Calculated properties

DFT (r2SCAN) gives stannite Cu2CdSiTe4 in I-42m a density ρ of 5.77 g cm⁻³, an energy above the lowest-energy combination of other phases of 10 meV/atom and a cohesive energy of the solid of 3.06 eV/atom. Measurements on it find a density of 5.8811 g/cm³ (tetragonal, calculated from X-ray cell). RPA, on RPBE's structures gives the (001) surface of NbNi9Sc2 in P4/mmm, tetragonal (sites: 1) a RPA adsorption energy of H of -0.93 eV, a CO adsorption energy E_ads calculated within the random-phase approximation (RPA) of -1.90 eV and an atomic hydrogen adsorption energy minus CO adsorption energy within the random-phase approximation (RPA) of 0.97 eV. a hydrogen-like model (on r²SCAN's band mass) predicts that the Cu_i defect in thortveitite-type indium pyrosilicate (remark: a hydrogen-like estimate) has a donor depth below Ec of 0.07 eV. DD-r²SCANH with spin-orbit coupling gives ordered GaAs0.875P0.125 in F-43m, cubic a theoretical band gap Eg of 1.4 eV. DFT (r2SCAN) gives brannerite-type ZnV2O6 in C2/m a density ρ of 4.38 g cm⁻³, an energy above the lowest-energy combination of other phases of 0 meV/atom and a cohesive energy of the solid of 5.40 eV/atom. As measured, ZnV2O6 (C2) has a density of 4350 kg/m³. an optimally tuned hybrid (PBE-based) predicts that huanzalaite (magnesium wolframate) has a tuned short-range Hartree–Fock exchange fraction of 23.5 % and a ⟨r²⟩ − ⟨r⟩² of the Wannier function used for tuning of 1.08 Å². r²SCAN+rVV10 gives MgRhTi in P4/nmm, tetragonal a K0 of 103 GPa. the study of doping limits (r²SCAN+rVV10, against HSE06's band edges) predicts that ordered Sn0.5Ge0.5Se in Pmc21, orthorhombic has an n-type dopability limit below the conduction-band minimum (CBM) of 0.354 eV and an E_pin(p-type) − E_VBM of -0.17 eV.